Crystal & Space group & Theory & Calculated E_gap [eV] \\
\hline
Ca₂Rh & No. 140 & PBEsol+DMFT & 0.00 \\
AgSb₂Sn & No. 65 & HSE06 & 0.00 \\
AuPS₂ & No. 8 & DD-RSH-CAM+SOC & 1.01 \\
In4LaY & F-43m & HSE03 & 0.00 \\